Simulation summary

With DFT-r2SCAN, we obtain for a Σ13(510) grain boundary in Mo a boundary energy of 1.95 J/m², an excess volume of 0.236 Å and a specific resistance of 0.576 fΩ m².
Calculations on a Cu Σ13(320) CSL boundary with r²SCAN (on a learned potential's structure, mesh ang: 48) yield a boundary energy of 0.84 J/m².
Calculations on a grain boundary on the (101̄2) plane in Ru with DFT-r2SCAN yield a boundary energy of 1.002 J/m², an excess volume of 0.0906 Å and a specific resistance of 0.56 fΩ m².